Computed values

- the gas-phase protolysis TaH3Cp2 + HCOOH → TaH2(HCOO)Cp2 + H2: transition-state theory with Eckart tunneling on PBE0-D3(BJ)//ωB97X-D3(BJ) (remark: the same calculation in ωB97M-V missed its lab check on rates) log10 k at 100 °C (high-pressure limit, k in cm³ molecule⁻¹ s⁻¹) -27.4, log10 k at 200 °C (high-pressure limit, k in cm³ molecule⁻¹ s⁻¹) -24.7, log10 k at 300 °C (high-pressure limit, k in cm³ molecule⁻¹ s⁻¹) -22.9, log10 k at 400 °C (high-pressure limit, k in cm³ molecule⁻¹ s⁻¹) -21.6
- clean Pt(111), reaction W(CO)6 → W(CO)5* + CO* (dissociative adsorption), lateral cell area of 1.07 nm²: r2SCAN+rVV10 (remark: not checked against measurements; its electronic state is in doubt) adsorption energy of the reactant before it reacts (negative values mean binding) -2.79 eV, reaction energy relative to the separated reactants -3.82 eV, reaction energy at the most stable site found, from separated reactants to product -4.03 eV